Computed values

PBE run on Ti3SnO8 (R-3) (remark: doubtful: the cell and its end members may not have kept one structure) finished: mixing enthalpy with respect to Pa-3 SnO2 and Pa-3 TiO2 = 4.523 meV atom⁻¹